DFT results

Task: estimate the r²SCAN+rVV10 result for hexagonal SrAgP(10-12) covered by tetragonal Ti5Te4(110) (remark: this method failed a lab check: work of separation).
Answer: work of separation 0.91 J/m²

Task: estimate the r²SCAN+rVV10 result for cubic copper(I) chloride (110) covered by monoclinic aluminum niobate (110).
Answer: work of separation 0.61 J/m², shortest distance across 1.88 Å and interface dipole -1.15 eV